First-principles data

Q: What does r2SCAN+rVV10 give for the (100) surface of Ti2RuB2 (P4/mbm) (11.6 Å film)?
A: The electronic DOS in a window of about ±0.2 eV centered on the Fermi energy is 0.573 states/eV per atom.

Q: What does r2SCAN+rVV10 give for a (10-11) slab of YNi₆Ge₆ (No. 191) (thickness t = 7.7 Å)?
A: The electronic DOS in a window of about ±0.2 eV centered on the Fermi energy is 0.616 states/eV per atom.

Q: What does optPBE-vdW give for a (100) slab of SrLaNiO₄ (No. 107) (thickness t = 9.5 Å)?
A: The electronic DOS in a window of about ±0.2 eV centered on the Fermi energy is 0.288 states/eV per atom and the largest single-site spin moment (m_max) is 0.950 Bohr magnetons.

Task: estimate the PBEsol result for a (001) slab of MgLa₃Al (~11 Å thick ({110} of the parent tetragonal lattice), outermost La replaced by Sm).
Answer: electronic DOS in a window of about ±0.2 eV centered on the Fermi energy 2.785 states/eV per atom, degree of spin polarisation around E_F 65.27 % and largest single-site spin moment (m_max) 5.856 Bohr magnetons

Task: estimate the HISS+SOC result for a (11-20) film of YScAu2Ga2 (about 9 Å thick, with Ag for the outermost Au).
Answer: electronic DOS in a window of about ±0.2 eV centered on the Fermi energy 0.341 states/eV per atom

Q: What does HSE06 give for a (11-20) slab of PdTe (No. 160) (thickness t = 5.5 Å)?
A: The electronic DOS in a window of about ±0.2 eV centered on the Fermi energy is 0.287 states/eV per atom.

Task: estimate the r2SCAN+SOC result for ScRhAu2 (I4/mmm).
Answer: electronic DOS in a window of about ±0.2 eV centered on the Fermi energy 0.336 states/eV per atom and Fermi-surface average of v_F 3.825 10⁵ m/s

Q: What does r2SCAN give for a (100) slab of Sc₃Zn₇Ga₂ (No. 12) (thickness t = 12.7 Å)?
A: The electronic DOS in a window of about ±0.2 eV centered on the Fermi energy is 0.630 states/eV per atom.

Q: What does rev-vdW-DF2 give for a (100) slab of NbWMo₄ (No. 35) (thickness t = 9.5 Å)?
A: The electronic DOS in a window of about ±0.2 eV centered on the Fermi energy is 0.832 states/eV per atom.

Task: estimate the r2SCAN+SOC result for TiTa₂Mo (No. 71).
Answer: electronic DOS in a window of about ±0.2 eV centered on the Fermi energy 1.064 states/eV per atom and Fermi-surface average of v_F 3.817 10⁵ m/s

Q: What does vdW-DF-cx give for a (11-20) slab of MgScIr₂Ga₂ (approximately 9 Å thick, with Al on the outermost Ga sites) (remark: doubtful)?
A: The electronic DOS in a window of about ±0.2 eV centered on the Fermi energy is 0.390 states/eV per atom.

Task: estimate the r2SCAN result for AuAg2In (P-3m1).
Answer: electronic DOS in a window of about ±0.2 eV centered on the Fermi energy 0.283 states/eV per atom and Fermi-surface average of v_F 10.99 10⁵ m/s

Q: What does HSE06 give for a (100) slab of V₃Mo (~9 Å thick ({100} of the parent cubic lattice), outermost V replaced by Nb)?
A: The electronic DOS in a window of about ±0.2 eV centered on the Fermi energy is 0.772 states/eV per atom.

Q: What does r2SCAN give for Y₃Cu₄Zn₂ (No. 12)?
A: The electronic DOS in a window of about ±0.2 eV centered on the Fermi energy is 0.686 states/eV per atom.

Q: What does MS-B86bl give for a (11-20) slab of Au₂SnSb (No. 160) (thickness t = 10.3 Å) (remark: doubtful)?
A: The electronic DOS in a window of about ±0.2 eV centered on the Fermi energy is 0.380 states/eV per atom.

Task: estimate the r2SCAN result for a (101) slab of Mn₃B₂ (No. 127) (thickness t = 5.1 Å).
Answer: electronic DOS in a window of about ±0.2 eV centered on the Fermi energy 0.608 states/eV per atom, degree of spin polarisation around E_F 0.09 % and largest single-site spin moment (m_max) 3.424 Bohr magnetons

Task: estimate the HSE06 result for a (010) slab of Y₂PdGe (No. 38) (thickness t = 7.7 Å).
Answer: electronic DOS in a window of about ±0.2 eV centered on the Fermi energy 0.445 states/eV per atom

Q: What does r2SCAN give for a (010) slab of SrCaAuAl (No. 38) (thickness t = 4.4 Å) (remark: doubtful)?
A: The electronic DOS in a window of about ±0.2 eV centered on the Fermi energy is 0.639 states/eV per atom.

Q: What does PBEsol give for a (100) slab of RuNiGeSi (No. 4) (thickness t = 9.3 Å)?
A: The electronic DOS in a window of about ±0.2 eV centered on the Fermi energy is 0.601 states/eV per atom.

Task: estimate the r2SCAN result for a (010) slab of U₂CrN₃ (No. 71) (thickness t = 7.4 Å) (remark: doubtful).
Answer: electronic DOS in a window of about ±0.2 eV centered on the Fermi energy 0.650 states/eV per atom, degree of spin polarisation around E_F 74.08 % and largest single-site spin moment (m_max) 3.141 Bohr magnetons

Task: estimate the PBEsol result for a (101) slab of PtIn₂ (No. 140) (thickness t = 8.5 Å).
Answer: electronic DOS in a window of about ±0.2 eV centered on the Fermi energy 0.493 states/eV per atom

Task: estimate the SG4 result for a (010) slab of NiV₂Se₄ (No. 12) (thickness t = 6.7 Å).
Answer: electronic DOS in a window of about ±0.2 eV centered on the Fermi energy 0.889 states/eV per atom

Task: estimate the PBEsol result for a (10-10) slab of La₃FeGa₃Ge₂ (No. 189) (thickness t = 12.3 Å) (remark: doubtful).
Answer: electronic DOS in a window of about ±0.2 eV centered on the Fermi energy 0.349 states/eV per atom

Q: What does LDA+U give for the (100) surface of TiWO3 (C2/m) (10.4 Å film)?
A: The electronic DOS in a window of about ±0.2 eV centered on the Fermi energy is 0.507 states/eV per atom.